DFT results

Calculations on S2Se (P1) with r²SCAN+rVV10 yield an elastic shear modulus of 6.2 GPa, an elastic modulus (E) of 15.6 GPa, a Poisson ratio (ν) of 0.25, a mass density of 2.90 g/cm³, a bulk modulus B of 10.0 GPa and a universal anisotropic index of 1.6.